Computed values

AlSrIO6 (#163), temp. 600 K
functional: r2SCAN meta-GGA
lattice thermal conductivity within one 100 nm grain (a): 4.2 W/(m K)
lattice thermal conductivity within one 100 nm grain (b): 4.2 W/(m K)
lattice thermal conductivity within one 100 nm grain (c): 2.0 W/(m K)

MgGeO3 (P21/m), at 300 K
functional: r2SCAN+rVV10
lattice thermal conductivity within one 100 nm grain (a): 9.9 W/(m K)
lattice thermal conductivity within one 100 nm grain (b): 27 W/(m K)
lattice thermal conductivity within one 100 nm grain (c): 4.0 W/(m K)

Tb3Si2S8I (C2/c), at 300 K
functional: r2SCAN meta-GGA
lattice thermal conductivity within one 100 nm grain (a): 0.54 W/(m K)
lattice thermal conductivity within one 100 nm grain (b): 0.68 W/(m K)
lattice thermal conductivity within one 100 nm grain (c): 0.76 W/(m K)

NbZnO3F (#12), temp. 300 K
functional: r2SCAN meta-GGA
lattice thermal conductivity within one 100 nm grain (a): 2.5 W/(m K)
lattice thermal conductivity within one 100 nm grain (b): 5.0 W/(m K)
lattice thermal conductivity within one 100 nm grain (c): 4.0 W/(m K)

RhMnCa2O6 (#11), temp. 300 K
functional: r2SCAN+U
lattice thermal conductivity within one 100 nm grain (a): 4.6 W/(m K)
lattice thermal conductivity within one 100 nm grain (b): 5.6 W/(m K)
lattice thermal conductivity within one 100 nm grain (c): 5.0 W/(m K)

BAsO3 (#14), temp. 300 K
functional: r2SCAN+rVV10
lattice thermal conductivity within one 100 nm grain (a): 1.4 W/(m K)
lattice thermal conductivity within one 100 nm grain (b): 1.6 W/(m K)
lattice thermal conductivity within one 100 nm grain (c): 1.9 W/(m K)

ordered Ba0.8Sr0.2Te (#166), temp. 300 K
functional: r2SCAN+rVV10
lattice thermal conductivity within one 100 nm grain (a): 4.5 W/(m K)
lattice thermal conductivity within one 100 nm grain (b): 4.5 W/(m K)
lattice thermal conductivity within one 100 nm grain (c): 4.2 W/(m K)

NiSnB2O6 (#148), temp. 300 K
functional: r2SCAN+U
lattice thermal conductivity within one 100 nm grain (a): 10 W/(m K)
lattice thermal conductivity within one 100 nm grain (b): 10 W/(m K)
lattice thermal conductivity within one 100 nm grain (c): 7.5 W/(m K)

In4GeSb2Te (#121), temp. 300 K
functional: r2SCAN+rVV10
lattice thermal conductivity within one 100 nm grain (a): 3.0 W/(m K)
lattice thermal conductivity within one 100 nm grain (b): 3.0 W/(m K)
lattice thermal conductivity within one 100 nm grain (c): 2.6 W/(m K)

K2HgSnSe4 (I-42m), at 300 K
functional: r2SCAN+rVV10
lattice thermal conductivity within one 100 nm grain (a): 0.43 W/(m K)
lattice thermal conductivity within one 100 nm grain (b): 0.43 W/(m K)
lattice thermal conductivity within one 100 nm grain (c): 1.1 W/(m K)

Y3ScS6 (P21/m), at 300 K
functional: r2SCAN meta-GGA
lattice thermal conductivity within one 100 nm grain (a): 2.0 W/(m K)
lattice thermal conductivity within one 100 nm grain (b): 3.5 W/(m K)
lattice thermal conductivity within one 100 nm grain (c): 1.9 W/(m K)

GeAs (#160), temp. 600 K
functional: r2SCAN+rVV10
lattice thermal conductivity within one 100 nm grain (a): 11 W/(m K)
lattice thermal conductivity within one 100 nm grain (b): 11 W/(m K)
lattice thermal conductivity within one 100 nm grain (c): 0.64 W/(m K)

alpha-V2Cu3O8, temp. 300 K
functional: r2SCAN meta-GGA
lattice thermal conductivity within one 100 nm grain (a): 3.7 W/(m K)
lattice thermal conductivity within one 100 nm grain (b): 2.2 W/(m K)
lattice thermal conductivity within one 100 nm grain (c): 3.3 W/(m K)

NbGaMnO6 (#102), temp. 300 K
functional: r2SCAN+U
lattice thermal conductivity within one 100 nm grain (a): 6.1 W/(m K)
lattice thermal conductivity within one 100 nm grain (b): 6.1 W/(m K)
lattice thermal conductivity within one 100 nm grain (c): 5.8 W/(m K)

LaTiP2O8 (#5), temp. 300 K
functional: r2SCAN+U
lattice thermal conductivity within one 100 nm grain (a): 2.0 W/(m K)
lattice thermal conductivity within one 100 nm grain (b): 2.9 W/(m K)
lattice thermal conductivity within one 100 nm grain (c): 2.0 W/(m K)

Hf7Ba2O16 (#148), temp. 600 K
functional: r2SCAN meta-GGA
lattice thermal conductivity within one 100 nm grain (a): 2.1 W/(m K)
lattice thermal conductivity within one 100 nm grain (b): 2.1 W/(m K)
lattice thermal conductivity within one 100 nm grain (c): 2.5 W/(m K)

CrLaSbO6 (#9), temp. 300 K
functional: r2SCAN+U
lattice thermal conductivity within one 100 nm grain (a): 3.8 W/(m K)
lattice thermal conductivity within one 100 nm grain (b): 3.6 W/(m K)
lattice thermal conductivity within one 100 nm grain (c): 2.7 W/(m K)

BaMn2O9P2 (#5), temp. 600 K
functional: r2SCAN+U
lattice thermal conductivity within one 100 nm grain (a): 2.1 W/(m K)
lattice thermal conductivity within one 100 nm grain (b): 1.3 W/(m K)
lattice thermal conductivity within one 100 nm grain (c): 0.74 W/(m K)

Nd2CoMnO6 (P21/c), at 600 K
functional: r2SCAN+U
lattice thermal conductivity within one 100 nm grain (a): 2.5 W/(m K)
lattice thermal conductivity within one 100 nm grain (b): 2.1 W/(m K)
lattice thermal conductivity within one 100 nm grain (c): 2.6 W/(m K)

B2CS (#122), temp. 300 K
functional: r2SCAN meta-GGA
lattice thermal conductivity within one 100 nm grain (a): 53 W/(m K)
lattice thermal conductivity within one 100 nm grain (b): 53 W/(m K)
lattice thermal conductivity within one 100 nm grain (c): 50 W/(m K)

Ba2SiSe4 (#11), temp. 300 K
functional: r2SCAN+rVV10
lattice thermal conductivity within one 100 nm grain (a): 0.62 W/(m K)
lattice thermal conductivity within one 100 nm grain (b): 0.78 W/(m K)
lattice thermal conductivity within one 100 nm grain (c): 0.74 W/(m K)

TiSrTeO6 (#163), temp. 300 K
functional: r2SCAN meta-GGA
lattice thermal conductivity within one 100 nm grain (a): 5.0 W/(m K)
lattice thermal conductivity within one 100 nm grain (b): 5.0 W/(m K)
lattice thermal conductivity within one 100 nm grain (c): 2.6 W/(m K)

Ba2GeTe2Se2 (P21/m), at 300 K
functional: r2SCAN+rVV10
lattice thermal conductivity within one 100 nm grain (a): 0.62 W/(m K)
lattice thermal conductivity within one 100 nm grain (b): 0.82 W/(m K)
lattice thermal conductivity within one 100 nm grain (c): 0.72 W/(m K)

TaCu3Se3S (#160), temp. 600 K
functional: r2SCAN meta-GGA
lattice thermal conductivity within one 100 nm grain (a): 1.6 W/(m K)
lattice thermal conductivity within one 100 nm grain (b): 1.6 W/(m K)
lattice thermal conductivity within one 100 nm grain (c): 1.5 W/(m K)